First-principles data

TiTaNb2Ge2 [P4mm]; LDA; formation enthalpy -0.4 eV atom⁻¹
Rb2SnZn2Te4 [C2/m]; SCAN+rVV10 (remark: doubtful: it includes the strain energy of another functional's geometry); formation enthalpy -0.7 eV atom⁻¹
Ni2GaSi [P63/mmc]; HSE06 (remark: doubtful: it includes the strain energy of another functional's geometry); formation enthalpy -0.4 eV atom⁻¹
Hf3RuIn2 [P4/mmm]; PBEsol; formation enthalpy -0.4 eV atom⁻¹
MgBiSbF12 [P1]; rVV10; formation enthalpy -2.4 eV atom⁻¹
Sr4SeTe3 [Cmmm]; LDA+SOC; formation enthalpy -1.8 eV atom⁻¹
YHfPt4Ge2 [P-6m2]; PET-OMat-S (machine-learned potential); formation enthalpy -0.9 eV atom⁻¹
Hf5ZrAuSn [Pmm2]; PET-OMat-S (machine-learned potential); formation enthalpy -0.3 eV atom⁻¹
SrIrPdGa2 [I-4m2]; r²SCAN; formation enthalpy -0.7 eV atom⁻¹
Pb4HgSSe4 [R3m]; r²SCAN; formation enthalpy -0.4 eV atom⁻¹
HgAlAsSe [R3m]; MS2 (remark: doubtful: it includes the strain energy of another functional's geometry); formation enthalpy -0.4 eV atom⁻¹
HgGa4P4Te [R3m]; GAM; formation enthalpy -0.2 eV atom⁻¹
CuNbAl2 [P4/mmm]; r²SCAN; formation enthalpy -0.4 eV atom⁻¹
LiAgSc2S4 [I-4]; PET-MAD-S 1.6 (machine-learned potential); formation enthalpy -1.6 eV atom⁻¹
Cu2HgBr2ClI [P1]; HSE06; formation enthalpy -0.6 eV atom⁻¹
CrTi2SiC4 [P3m1]; PET-OMat-S (machine-learned potential); formation enthalpy 0.0 eV atom⁻¹
LaSc2In3 [P4/mmm]; r²SCAN; formation enthalpy -0.6 eV atom⁻¹
Ga2In2N3As [Cm]; TPSS (remark: doubtful: it includes the strain energy of another functional's geometry); formation enthalpy 0.1 eV atom⁻¹
TaHfInC [P-6m2]; HSE06; formation enthalpy -0.7 eV atom⁻¹
ScCo2Ag [P4/mmm]; MACE-MPA-0 (machine-learned potential); formation enthalpy 0.0 eV atom⁻¹
BaCa4O5 [C2/m]; vdW-DF-cx; formation enthalpy -3.1 eV atom⁻¹
PtAg5 [P4/mmm]; SCAN (remark: doubtful: it includes the strain energy of another functional's geometry); formation enthalpy 0.0 eV atom⁻¹
W3Ge5As [C2]; HSE06; formation enthalpy 0.2 eV atom⁻¹
Cs2Ag3H5 [C2/m]; r²SCAN; formation enthalpy 0.0 eV atom⁻¹
Ca2ScNbO6 [Fm-3m]; MACE-MPA-0 (machine-learned potential); formation enthalpy -3.1 eV atom⁻¹
BaPO3 [R3m]; HSE06; formation enthalpy -2.4 eV atom⁻¹
MgSnS3 [R-3]; rVV10; formation enthalpy -0.9 eV atom⁻¹
LaPdAuZn [R3m]; HSE06; formation enthalpy -0.8 eV atom⁻¹
SrSnSSe [P4/mmm]; RPA@r2SCAN; formation enthalpy -1.4 eV atom⁻¹
ScZn5 [F-43m]; HSE06; formation enthalpy -0.1 eV atom⁻¹
Ta4Nb5 [P-3m1]; rSCAN (remark: doubtful: it includes the strain energy of another functional's geometry); formation enthalpy 0.0 eV atom⁻¹
Ca2CdSeO6 [R-3]; LDA; formation enthalpy -2.1 eV atom⁻¹